Simulation summary

Within B3LYP-D4/C-PCM, the aqueous cleavage of the Si-O bond of SiF3-OSi(CH3)3 (a cluster model of a silylated oxide or low-k film) by HF with H3O⁺ (3 further explicit waters, etchant at 1 mol/L, its parts already together, associative path) (remark: this method missed its lab check) is found to have a Gibbs energy change at 25 °C on going from the structure at the foot of the ωB97M-V barrier to the one at its top of 53.4 kJ mol⁻¹. Within r2SCAN + T-matrix and Boltzmann transport, beryllium incorporated on the aluminum sublattice (BeAl) in Al1 As1 (charge -1, no free-carrier scattering) (remark: this method missed its lab check on dopants that give free carriers; the defect's scattering is probably a little low) is found to have a lattice thermal conductivity κL (300 K, 1e17 defects/cm³) of 100 W m⁻¹ K⁻¹, a κL at 300 K with 1 × 10¹⁸ defects/cm³ of 100 W m⁻¹ K⁻¹, a phonon thermal conductivity at 300 K and a defect density of 1 × 10¹⁹ cm⁻³ of 96.6 W m⁻¹ K⁻¹, a phononic thermal conductivity at 300 K with 1 × 10²⁰ defects per cubic centimeter of 76.6 W m⁻¹ K⁻¹ and a phonon thermal conductivity at 300 K and a defect density of 1 × 10²¹ cm⁻³ of 39.9 W m⁻¹ K⁻¹. The reaction Ru(EtCp)* + H2 → RuH* + EtCpH on amorphous Si3N4 with 4.3 NH2 and 4.3 NH per nm², carrying the product of N-H* + Ru(EtCp)(dmpd) → N-Ru(EtCp)* + Hdmpd (1.16 nm² cell) was studied in rev-vdW-DF2//r2SCAN+rVV10 (remark: not checked against measurements; its edge-sharing tetrahedra may be unusually reactive; one patch of a glass that a learned potential made; the precursor's own reaction is doubtful; the reference surface relaxed to a lower form; the slab has a lower form; the surface rearranged as it relaxed), where its ΔEr for forming the adsorbed products from the non-interacting reactants equals 0.50 eV, its energy of the separated products relative to the separated reactants equals 3.01 eV and its desorption energy E_des of the gas-phase product equals 2.51 eV. Within r2SCAN+rVV10, one Ne atom in ZrO2 glass (at one cell's lowest site, centred 2.38 Å from the nearest atom of the undisturbed glass, closest contact Ne to Zr 2.52 Å) (remark: not checked against measurements; a learned potential made the glass) is found to have a solution energy E_sol (gas-phase reference, negative = bound) of 0.31 eV and a zero-point energy (ZPE) contribution to the energy of solution of 0.04 eV.